At the DFT (r2SCAN) level, bismuth indate (Pnma, No. 62) shows an a-axis thermal pressure coefficient at 300 K of 2.5 MPa/K, a compressive thermal stress along b per unit temperature rise in a fixed cell at 300 K of 3.6 MPa/K and a compressive thermal stress along c per unit temperature rise in a fixed cell at 300 K of 3.8 MPa/K.